lithium cadmium manganese nitride (Li2CdMn4N4) in #25 | r2SCAN meta-GGA (remark: the magnetic order is undecided) | maximum local moment m_max: 3.06 μB | μ0M: 0.00 T | absolute DOS spin polarization at EF: 0.0 % | ferromagnetic stabilization energy relative to the lowest competing magnetic order: -171 meV per magnetic atom
hafnium chromium boride (HfCrB4) in #65 | DFT (PBE) | maximum local moment m_max: 0.71 μB | μ0M: 0.00 T | absolute DOS spin polarization at EF: 0.0 % | ferromagnetic stabilization energy relative to the lowest competing magnetic order: -28 meV per magnetic atom
sodium manganese chromium fluoride (NaMnCrF6) in #113 | r2SCAN+U | maximum local moment m_max: 4.14 μB | μ0M: 0.00 T | ferromagnetic stabilization energy relative to the lowest competing magnetic order: -12.2 meV per magnetic atom [expt.: NaMnCrF6 (phase not stated): saturation moment per atom = 0.67 μB (4.2 K)]
molybdenum chloride (MoCl2) in #12 | r2SCAN+D4 | maximum local moment m_max: 0.69 μB | μ0M: 0.00 T | ferromagnetic stabilization energy relative to the lowest competing magnetic order: -90 meV per magnetic atom
nickel fluoride (NiF3) in #15 | r2SCAN+U | maximum local moment m_max: 1.00 μB | μ0M: 0.27 T | ferromagnetic stabilization energy relative to the lowest competing magnetic order: 10 meV per magnetic atom
Zr-Co-Pt compound ZrCo4Pt in #216 | r2SCAN meta-GGA | maximum local moment m_max: 1.88 μB | μ0M: 1.00 T | absolute DOS spin polarization at EF: 60 % | ferromagnetic stabilization energy relative to the lowest competing magnetic order: 97 meV per magnetic atom
Co-Ni-Zn-Al compound CoNi4Zn2Al3 in #123 | r2SCAN meta-GGA | maximum local moment m_max: 0.61 μB | μ0M: 0.00 T | absolute DOS spin polarization at EF: 0.0 % | ferromagnetic stabilization energy relative to the lowest competing magnetic order: -9 meV per magnetic atom
thorium iron aluminum germanide (Th2FeAl4Ge2) in #139 | r2SCAN meta-GGA | maximum local moment m_max: 0.61 μB | μ0M: 0.00 T | absolute DOS spin polarization at EF: 0.0 % | ferromagnetic stabilization energy relative to the lowest competing magnetic order: -7 meV per magnetic atom
Ti-Mn-Fe-Ga compound TiMn2Fe4Ga6 in #71 | r2SCAN meta-GGA | maximum local moment m_max: 2.89 μB | μ0M: 0.84 T | absolute DOS spin polarization at EF: 5 % | ferromagnetic stabilization energy relative to the lowest competing magnetic order: 43.3 meV per magnetic atom
LaPdO3 in R-3c | r2SCAN meta-GGA (remark: the magnetic order is undecided) | maximum local moment m_max: 0.17 μB | μ0M: 0.05 T | absolute DOS spin polarization at EF: 16 % | ferromagnetic stabilization energy relative to the lowest competing magnetic order: 4 meV per magnetic atom
MnNi7H2 in Fm-3m | r2SCAN meta-GGA | maximum local moment m_max: 3.77 μB | μ0M: 0.99 T | absolute DOS spin polarization at EF: 60 % | ferromagnetic stabilization energy relative to the lowest competing magnetic order: 42.4 meV per magnetic atom
GdMoC2 in P63/mmc | DFT-LDA | maximum local moment m_max: 6.86 μB | μ0M: 0.00 T | absolute DOS spin polarization at EF: 0.0 % | ferromagnetic stabilization energy relative to the lowest competing magnetic order: -4 meV per magnetic atom
cobalt ruthenium hydride (Co5Ru13H2) in #156 | DFT (PBEsol) (remark: the magnetic order is undecided) | maximum local moment m_max: 1.83 μB | μ0M: 0.36 T | absolute DOS spin polarization at EF: 20 % | ferromagnetic stabilization energy relative to the lowest competing magnetic order: 0.0 meV per magnetic atom
potassium magnesium cobalt fluoride (K2MgCoF6) in #225 | r2SCAN+U | maximum local moment m_max: 2.65 μB | μ0M: 0.00 T | ferromagnetic stabilization energy relative to the lowest competing magnetic order: -1 meV per magnetic atom
iron molybdenum oxide (FeMoO5) in #2 | r2SCAN+U | maximum local moment m_max: 3.80 μB | μ0M: 0.13 T | ferromagnetic stabilization energy relative to the lowest competing magnetic order: -33 meV per magnetic atom
sodium copper oxide (Na3Cu4O8) in #2 | r2SCAN meta-GGA | maximum local moment m_max: 0.09 μB | μ0M: 0.06 T | absolute DOS spin polarization at EF: 97 % | ferromagnetic stabilization energy relative to the lowest competing magnetic order: 11 meV per magnetic atom